Compound; Space group; Functional; Result
K2UMoO6; I4/mmm; r²SCAN+U; "nearest-neighbour bond length d(Mo–O) 2.00 Å; nearest-neighbour bond length d(U–O) 2.03 Å; nearest-neighbour bond length d(K–O) 2.92 Å"
Y4InS2; Cmcm; r²SCAN+rVV10; "average QTAIM atomic volume of Y 18.4 Å³; average QTAIM atomic volume of In 43.7 Å³; average QTAIM atomic volume of S 27.3 Å³"
ordered Ba₀.₄Sr₀.₆; R-3m, No. 166; r2SCAN meta-GGA; "nearest-neighbour Sr–Sr distance 4.34 Å; nearest-neighbour Ba–Ba distance 4.41 Å"
CoCr₃N; Cmcm, No. 63; r2SCAN meta-GGA; worst-axis resistivity scaling figure of merit ρ_0 × λ 39.0 ×10⁻¹⁶ Ω m²
Ba₂ReO₆H; Cm, No. 8; r2SCAN meta-GGA; "n(Ba 5p) per atom summed over filled states 5.9; barium 5p band centre (filled states only, valence band top at zero) -10.37 eV; n(Re 5d) per atom summed over filled states 3.9; rhenium 5d band centre (filled states only, valence band top at zero) -4.59 eV; n(O 2p) per atom summed over filled states 5.0; oxygen 2p band centre (filled states only, valence band top at zero) -2.01 eV"
ScHfB4; Immm; r2SCAN meta-GGA; DOS at the Fermi level 0.18 per eV per atom
Co₂ZrB₂; P2₁/m, No. 11; r2SCAN meta-GGA; "L* 79; color coordinate a* 1; yellowness (b*) 3; metric chroma C*_ab 3"
UPbCs₂S₄; P2/m, No. 10; r²SCAN+rVV10; ΔH_f -1.47 eV atom⁻¹